First-principles data

| formula | system | method | remark | result |
|---|---|---|---|---|
| hydroxylated α-cristobalite SiO₂(101) (single silanols, 4.9 OH/nm²) | reaction B-O-H* + SiCl4 → B-O-SiCl3* + HCl (next cycle's ligand exchange; following O-H* + BCl3 → O-BCl2* + HCl and then O-BCl2* + H2O → O-BCl(OH)* + HCl and then O-BCl(OH)* + H2O → O-B(OH)2* + HCl; the grafted B is bonded to one O of the surface), calculated in a cell of 1.63 square nanometers | transition-state theory on r²SCAN+rVV10 | this method missed its lab check on barriers | log10 of the rate constant (s⁻¹) for reaction from the adsorbed state at 300 °C 2.5; log10 of the rate constant (s⁻¹) for reaction from the adsorbed state at 400 °C 3.8 |
| otherwise clean GaSb(110) surface | reaction SH* → S* + H* (decomposition of an adsorbed fragment; the group's H moves to a surface Sb atom that is three or more bonds from its site, and its S atom bonds to a surface Sb atom that is bonded to its site) at two bonded surface atoms (Ga-SH and Sb-H), cell cross-section 1.58 nm² parallel to the surface | transition-state theory on HSE06-D3(BJ)//r²SCAN+rVV10 | r2SCAN+rVV10 missed its lab check on barriers | common logarithm of the reaction rate constant over the barrier (s⁻¹) at T = 400 °C -2.1; common logarithm of the reaction rate constant over the barrier (s⁻¹) at T = 550 °C 0.6; common logarithm of the reaction rate constant over the barrier (s⁻¹) at T = 700 °C 2.4 |
| amorphous Si2N2O with 1.7 NH2, 3.4 OH and 3.4 NH per nm² | reaction NH2* + H2S → SH* + NH3 (surface group's replacement), 1.18 nm² cell | transition-state theory on HSE06-D3(BJ)//r²SCAN+rVV10 | not checked against measurements; a higher saddle may lie on the way; its edge-sharing tetrahedra may be unusually reactive; one patch of a glass that a learned potential made | log10 of the rate constant (s⁻¹) for reaction from the adsorbed state at 300 °C 6.0; log10 of the rate constant (s⁻¹) for reaction from the adsorbed state at 400 °C 6.7 |
| bare Ti(0001) | reaction NH3 → NH2* + H* (dissociative adsorption), 1.19 nm² cell | transition-state theory on RPBE//r²SCAN+rVV10 | r2SCAN+rVV10 missed its lab check on barriers; its electronic state is in doubt; r2SCAN+rVV10's magnetism here may be an artefact | log10 of the rate constant in s⁻¹ from the adsorbed state at 100 °C 6.2; log10 of the rate constant in s⁻¹ from the adsorbed state at 200 °C 7.5; log10 of the rate constant in s⁻¹ from the adsorbed state at 300 °C 8.3; log10 of the rate constant in s⁻¹ from the adsorbed state at 400 °C 8.9 |
| hydroxylated m-ZrO₂(1̄11) (2.3 terminal OH, 2.3 bridging OH and 2.3 H₂O per nm²) | reaction O-H* + InMe3 → O-InMe2* + CH4 (first ligand exchange), cell cross-section 1.33 nm² parallel to the surface | transition-state theory on ωB97M-V//r²SCAN+rVV10 | r2SCAN+rVV10 missed its lab check on barriers; other bonds change too | log10 of the rate constant in s⁻¹ from the adsorbed state at 100 °C 4.0; log10 of the rate constant in s⁻¹ from the adsorbed state at 200 °C 5.9; log10 of the rate constant in s⁻¹ from the adsorbed state at 300 °C 7.2; log10 of the rate constant in s⁻¹ from the adsorbed state at 400 °C 8.1 |
| Ni(111) with 1.2 F per nm² on its terrace | etch step *Ni + *F → NiF(g) (the Ni is an adatom, and takes F from the terrace), 0.83 nm² cell | transition-state theory on r²SCAN+rVV10 | not checked against measurements; a higher saddle may lie on the way; the products lie above the transition state | log10(k [s⁻¹]) of the activated step at 25 °C 9.1; log10(k [s⁻¹]) of the activated step at 250 °C 10.7; log10(k [s⁻¹]) of the activated step at 600 °C 11.6 |
| clean (111) surface of Al | reaction OMe* → H2C=O* + H* (ligand's decomposition on a metal; following MeOH → OMe* + H), cell cross-section 1.10 nm² parallel to the surface | transition-state theory on rev-vdW-DF2//r²SCAN+rVV10 | - | common logarithm of the reaction rate constant over the barrier (s⁻¹) at T = 100 °C -10.0; common logarithm of the reaction rate constant over the barrier (s⁻¹) at T = 200 °C -5.3; common logarithm of the reaction rate constant over the barrier (s⁻¹) at T = 300 °C -2.2; common logarithm of the reaction rate constant over the barrier (s⁻¹) at T = 400 °C 0.0 |
| otherwise clean GaAs(110) surface | reaction CH3* + H* → CH4(g) (recombinative desorption) at two bonded surface atoms (Al-CH3 and As-H), cell cross-section 1.35 nm² parallel to the surface | transition-state theory on r²SCAN+rVV10 | this method missed its lab check on barriers; a higher saddle may lie on the way | common logarithm of the reaction rate constant over the barrier (s⁻¹) at T = 400 °C 2.6; common logarithm of the reaction rate constant over the barrier (s⁻¹) at T = 550 °C 4.5; common logarithm of the reaction rate constant over the barrier (s⁻¹) at T = 700 °C 5.8 |
| clean (110) surface of Ta | reaction Me* → CH2* + H* (ligand's decomposition on a metal; following CH4 → Me* + H), cell cross-section 1.23 nm² parallel to the surface | transition-state theory on RPBE//r²SCAN+rVV10 | - | common logarithm of the reaction rate constant over the barrier (s⁻¹) at T = 100 °C 8.3; common logarithm of the reaction rate constant over the barrier (s⁻¹) at T = 200 °C 9.2; common logarithm of the reaction rate constant over the barrier (s⁻¹) at T = 300 °C 9.8; common logarithm of the reaction rate constant over the barrier (s⁻¹) at T = 400 °C 10.2 |
| clean GaAs(001)(2×4)-β2 | reaction AsH2C(CH3)3(g) → AsHC(CH3)3* + H* (dissociative adsorption) at the two atoms of one dimer (bare As and bare As), first-layer dimer, supercell area 2.55 nm² | transition-state theory on rev-vdW-DF2//r²SCAN+rVV10 | r2SCAN+rVV10 missed its lab check on barriers; a higher saddle may lie on the way; the adsorbed state is at another site | log10 of the rate constant in s⁻¹ from the adsorbed state at 400 °C -3.7; log10 of the rate constant in s⁻¹ from the adsorbed state at 550 °C -0.5; log10 of the rate constant in s⁻¹ from the adsorbed state at 700 °C 1.7 |
| pristine InP(110) surface | etch step (*P)2(*PBr)InBr → the surface without it + InBr(g) (InBr leaving; once the site has reacted with 1 Br2), simulation cell with a 1.47 nm² cross-section parallel to the surface | transition-state theory on rev-vdW-DF2//r²SCAN+rVV10 | not checked against measurements; a lower path may exist; a spin crossing wasn't calculated; the products lie above the transition state; this method's largest rise lies between other states | log10(k [s⁻¹]) of the activated step at 25 °C -19.6; log10(k [s⁻¹]) of the activated step at 250 °C -5.1; log10(k [s⁻¹]) of the activated step at 600 °C 2.6 |
| Ge(100)-(2×1) with each dimer carrying OH on one atom and H on the other, OH always on the same side of the row | reaction O-H* + SiH2Cl2 → O-SiH2Cl* + HCl (first ligand exchange), cell cross-section 1.28 nm² parallel to the surface | transition-state theory on ωB97M-V//r²SCAN+rVV10 with a CCSD(T) cluster correction | r2SCAN+rVV10 missed its lab check on barriers | log10 of the rate constant in s⁻¹ from the adsorbed state at 300 °C 11.0; log10 of the rate constant in s⁻¹ from the adsorbed state at 400 °C 11.3 |